Computed values

crystal  system  method  remark  result
thermal ALD of molybdenum on Mo(110) with MoCl<sub>4</sub> as the precursor and 1,3-cyclohexadiene as the co-reactant  doses: 10 Pa for 2 s then 100 Pa for 10 s, with 5 s purges, chd: 1,3-cyclohexadiene  a mean-field microkinetic model on rev-vdW-DF2 (worse than guessing on published processes)  this model missed its lab check; no growth of Mo; that may be false, as this functional puts deposition too far uphill  net per-cycle Mo growth at 100 °C 0.00 atoms/nm²; net per-cycle Mo growth at 200 °C 0.00 atoms/nm²; net per-cycle Mo growth at 300 °C 0.00 atoms/nm²
Mo<sub>3</sub>Si film grown by thermal ALD from sequential MoCl<sub>4</sub> and SiH<sub>3</sub>CH<sub>3</sub> exposures, in that order, on Si-terminated Mo<sub>3</sub>Si(110)  doses: 10 Pa for 2 s then 100 Pa for 10 s, with 5 s purges  a mean-field microkinetic model on rev-vdW-DF2 (worse than guessing on published processes)  this model missed its lab check; saturation is unsure, as dense layers rebuild the surface; no growth of Mo3Si, with solid C favoured; that may be false, as this functional puts deposition too far uphill  net per-cycle Mo growth at 300 °C 0.00 atoms/nm²; net per-cycle Si growth at 300 °C 0.00 atoms/nm²; net per-cycle Mo growth at 400 °C 0.00 atoms/nm²; net per-cycle Si growth at 400 °C 0.00 atoms/nm²
thermal ALD of MoSi2 on Si-terminated tetragonal MoSi2(112) from Mo(N(CH3)2)4, then SiH4, then H2  doses: 10 Pa for 2 s then 100 Pa for 10 s then 100 Pa for 10 s, with 5 s purges  a mean-field microkinetic model on optB88-vdW//rev-vdW-DF2 (worse than guessing on published processes)  this model missed its lab check; growth from the precursor alone may be false; the model has no sink for the precursor's carbon, so any that stays limits growth; unlimited, CVD-like growth from an endless supply of gas, off the film's composition, with solid Mo2C favoured  net per-cycle Mo growth at 400 °C 1800 atoms/nm²; net per-cycle Si growth at 400 °C 130 atoms/nm²